First-principles data

According to TASK, P on Si's site with added H near the interface of pseudomorphic Si0.5Ge0.5 on Si(001) (3.4 Å from interface 1 on the Si side) (remark: one site in one model; shallow levels aren't counted; the passivant doesn't stay bonded at the defect; its depth differs with its charge) has a charge state with the lowest formation energy at every Fermi level in the Si0.5Ge0.5 gap of 0.00 e.